Calculations on Co2Ag2Cu (C2/m) with PET-OMat-S (machine-learned potential) yield an average volume per atom of 14.0 A^3/atom. With PBEsol0, we obtain for ordered ZnSe0.5Te0.5 (I-42d) an average volume per atom of 24.9 A^3/atom. With r2SCAN, we obtain for BaCuAg2In (I4mm) an average volume per atom of 24.4 A^3/atom. Calculations on K3F2Br (Immm) with HSE06 yield an average volume per atom of 25.9 A^3/atom.